DFT results

With r2SCAN-D4//ωB97X-D3(BJ), we obtain for the gas-phase dissociative electron attachment e⁻ + Mo(NtBu)2Br2 → Mo(NtBu)Br2 + NtBu⁻ (remark: not checked against measurements; the double hybrid and the other functionals disagree) a thermochemical onset at 0 K of 4.19 eV.

With r2SCAN-D4//ωB97X-D3(BJ), we obtain for the gas-phase dissociative electron attachment e⁻ + PHMe → PH + CH3⁻ (remark: not checked against measurements) a thermochemical onset at 0 K of 2.85 eV.